Computed values

According to PBE+D3(BJ), Mo1 S4 V1 in P-6m2 has a density of states within about 0.4 eV of the Fermi energy of 0.292 states/eV per atom, a spin polarisation of the electronic states near the Fermi level of -19.24 % and a largest local spin magnetic moment μ_spin of 0.697 μ_B. At the r2SCAN level, a Ni atom occupying a Rh lattice site (NiRh) in H4 Li4 Rh1 in I4/m (substituted fraction x = 1/4) shows a density of states within about 0.4 eV of the Fermi energy of 0.133 states/eV per atom. According to r2SCAN, a neutral Ge vacancy (VGe) (next to 4 Si) in Ge3 Si2 Sn1 in P3m1 (cell size N_atoms = 24) has a density of states within about 0.4 eV of the Fermi energy of 0.214 states/eV per atom. According to r2SCAN, a neutral Hg vacancy in Mg5Hg3 in P63/mcm (32-atom cell) has a density of states within about 0.4 eV of the Fermi energy of 0.300 states/eV per atom. According to PBE, Cu1 Si2 Zr1 in P4/nmm (remark: doubtful) has a density of states within about 0.4 eV of the Fermi energy of 0.352 states/eV per atom. According to revTPSS, Sn1 Te4 Ti1 in P3m1 has a density of states within about 0.4 eV of the Fermi energy of 0.563 states/eV per atom. At the PBE level, an Ag atom occupying a Cu lattice site (AgCu) (next to 3 Co and 9 Cu) in Co1 Cu1 in P-3m1 (x_Ag = 8.33%) shows a density of states within about 0.4 eV of the Fermi energy of 0.777 states/eV per atom, a spin polarisation of the electronic states near the Fermi level of -55.48 %, a net spin magnetisation per cell of 20.04 μ_B and a largest local spin magnetic moment μ_spin of 1.767 μ_B. At the PBE level, neutral Ga on the As site (GaAs) in Al1 As1 Ga3 N3 in P3m1 (cell size N_atoms = 32) shows a density of states within about 0.4 eV of the Fermi energy of 0.112 states/eV per atom. According to revPBE, Cd2SeS in P4/mmm (remark: doubtful) has a density of states within about 0.4 eV of the Fermi energy of 0.105 states/eV per atom. At the WC level, a Ge atom occupying an Al lattice site (GeAl) (4-fold site) in Al4 Co1 Ru1 in R-3m (x_Ge = 25%) shows a density of states within about 0.4 eV of the Fermi energy of 0.516 states/eV per atom. According to r2SCAN, Sb substituting for Se in a sheet of PtSe2 (12.5% Sb) has a density of states within about 0.4 eV of the Fermi energy of 0.378 states/eV per atom. According to LDA, thiospinel CuRh2S4 (remark: doubtful: the average over energy may be far from the value at the Fermi level itself, and can even change the other way) has a density of states within about 0.4 eV of the Fermi energy of 0.496 states/eV per atom.